DFT results

formula  space group  case  measured  functional  computed lowest direct bandgap [eV]
SO2  Ama2  -  -  LDA  4.637
cubic NaSrSb  #216  -  -  SCAN  2.047
Ga2Al2As3Sb  C2  -  -  DD-r²SCANH  1.641
tetragonal SnSi2  #141  (001)-plane biaxial strain: -1.5%  -  r²SCAN  0.299
tetragonal BVO4  #141  -  -  PBEsol  1.209
rhombohedral Sc2SeTe2  #166  +0.75% [1-100]/[11-20] shear strain  -  HSE06  1.728
chalcopyrite magnesium silicon phosphide  -  +0.75% [100]/[001] shear strain  unstrained MgSiP2 (chalcopyrite, I-42d): band gap 2.03 eV (298 K, pseudodirect, E perpendicular to c, photoconductivity)  HSE06  1.994
double perovskite Ba2ScNbO6  -  -  -  HSE06  4.296
MgZnPb2As4  I-4  on the lattice of MgZnSn2As4  -  HISS  0.601
BeCd2S3  P-3m1  -  -  HSE06  2.014
MgCd2Zn5Se8  P3m1  -  -  LDA  0.703
CaAgSb  F-43m  -  -  B1WC  1.053